We ran r2SCAN on Hf2NbMn8Al [P3m1] and found that its mean Bader charge (Hf) is 1.25 e, its mean Bader charge (Nb) is 0.52 e, its mean Bader charge (Mn) is -0.43 e and its mean Bader charge (Al) is 0.41 e.
When Ti3TaFe [C2/m] is calculated with r2SCAN, the mean Bader charge (Ti) is 0.88 e, the mean Bader charge (Ta) is -1.10 e and the mean Bader charge (Fe) is -1.56 e.
We ran r2SCAN+rVV10 on Ag2ZrI8 [C2/m] and found that its mean Bader charge (Ag) is 0.32 e, its mean Bader charge (Zr) is 2.04 e and its mean Bader charge (I) is -0.33 e.
We ran r2SCAN+rVV10 on C20H13Br2P [P-1] and found that its mean Bader charge (C) is -0.12 e, its mean Bader charge (H) is 0.06 e, its mean Bader charge (P) is 1.71 e and its mean Bader charge (Br) is -0.09 e.
When Ruddlesden–Popper Sr3Ti2O7 [I4/mmm] is calculated with r2SCAN, the mean Bader charge (Sr) is 1.61 e, the mean Bader charge (Ti) is 2.33 e and the mean Bader charge (O) is -1.35 e.
When Ba2MgAu3As4 [P-4m2] is calculated with r2SCAN, the mean Bader charge (Ba) is 1.36 e, the mean Bader charge (Mg) is 1.60 e, the mean Bader charge (Au) is -0.55 e and the mean Bader charge (As) is -0.67 e.
When Co8Cu [I4/mmm] is calculated with r2SCAN, the mean Bader charge (Co) is 0.02 e and the mean Bader charge (Cu) is -0.15 e.
When Y2AuO2 [I4/mmm] is calculated with r2SCAN, the mean Bader charge (Y) is 2.08 e, the mean Bader charge (Au) is -1.33 e and the mean Bader charge (O) is -1.42 e.